r2SCAN+SOC predicts that SrRh<sub>2</sub>Ge<sub>2</sub> (I4/mmm) (remark: The undoped crystal's own electrons and holes change the coefficient by 10 μV/K or more up to 10²¹ per cm³ at 300 K, up to 10²¹ at 600 K and up to 10²¹ at 900 K, and the second set's often at heavier doping and lower temperature too. Those values, of which some even have their sign reversed, hang on the overlap, and on giving electrons and holes the same relaxation time) has an intrinsic a-axis thermopower at 300 K of -4 uV/K, an intrinsic a-axis thermopower at 600 K of -7 uV/K, an intrinsic a-axis thermopower at 900 K of -8 uV/K, a Seebeck coefficient S<sub>c</sub> of the undoped material at 300 K of 2 uV/K, a Seebeck coefficient S<sub>c</sub> of the undoped material at 600 K of 4 uV/K and a Seebeck coefficient S<sub>c</sub> of the undoped material at 900 K of 5 uV/K.
r2SCAN+SOC gives Si<sub>2</sub>BP (I-42d) (remark: The undoped crystal's own electrons and holes change the coefficient by 10 μV/K or more up to 10¹⁸ per cm³ at 600 K and up to 10¹⁹ at 900 K, and the second set's often at heavier doping and lower temperature too. Those values hang on the gap, and on giving electrons and holes the same relaxation time. r2SCAN usually makes a gap too narrow. HSE06 gives these bands a gap of 0.93 eV) a Seebeck coefficient S of the undoped material at 300 K of -56 uV/K, a Seebeck coefficient S of the undoped material at 600 K of -17 uV/K and a Seebeck coefficient S of the undoped material at 900 K of 4 uV/K.